Computed values

Crystal & Symmetry & Case & Theory & Calculated band gap [eV] \\
\hline
fergusonite LuTaO$_{4}$(010) surface & C2/c & slab thickness = 10.9 Å & HSE06@PBE & 5.56 \\